compound; space group; functional; remark; net magnetization [μ_B/atom]
BaScO2(OH); Pm; r²SCAN; -; 0.00
cubic lithium magnesium iridium hydride LiMgIrH₆; #216; r²SCAN; -; 0.00
monoclinic LuZrO₃I; #12; optB86b-vdW; -; 0.00
monoclinic Ac(CN₂)Cl; #11; r²SCAN; -; 0.00
tetragonal terbium nickel antimonide TbNi₂Sb₂; #129; r²SCAN; 4f moments left out; 0.00
rhombohedral Na₃PO₃S; #161; r²SCAN; -; 0.00
delafossite PdRhO₂; -; r2SCAN+rVV10; -; 0.00
orthorhombic vanadium rhenium boride VRe₂B₄; #71; PBE; -; 0.00
trigonal lithium scandium copper phosphide LiSc₂Cu₃P₄; #156; r2SCAN+rVV10; -; 0.00
Pd2Te4Se3; P3m1; r2SCAN+rVV10; -; 0.00
monoclinic rubidium tantalum chloride RbTaCl₆; #15; r2SCAN+rVV10; -; 0.00
cubic intermetallic TcBe₂; #227; PBE; -; 0.00